DFT results

compound & method & d$_{TS}$(W-Br), breaking bond [Å] & absolute value of the transition-state imaginary frequency, frozen slab [cm-1] & net charge on the adsorbate at the saddle point (Bader partitioning) [e] & zero-point energy contribution to the forward activation barrier [eV] \\
\hline
the reaction WBr2* → WBr* + Br* on Si-terminated tetragonal WSi2(112) & rev-vdW-DF2 & 2.78 & 27 & -0.37 & -0.01 \\